First-principles data

LDA (VWN) predicts that MgZnSi (No. 216) has a calculated band gap of 0.00 eV. MACE-MPA-0 (machine-learned potential) gives Ga4BAs5 (No. 160) (uniaxially strained by +0.5% along [11-20]) an energy relative to the unstrained cell of 0.157 meV/atom and a uniaxial stress, positive in tension of 0.466 GPa. PBEsol gives LaZnIn2 (No. 123) a density of states within about 0.2 eV of the Fermi level of 0.435 states/eV per atom, a mean Fermi velocity of 6.442 10⁵ m/s, a shear modulus (Hill average) of 37.86 GPa, a Young's modulus (Hill average) of 93.88 GPa, an elastic constant C11 of 100.9 GPa and an elastic constant C12 of 36.49 GPa. SevenNet-l3i5 (machine-learned potential) predicts that SrIrZn2 (No. 160) (-1.5% equibiaxial strain in (0001)) has a volume of 22.2 Å³ per atom.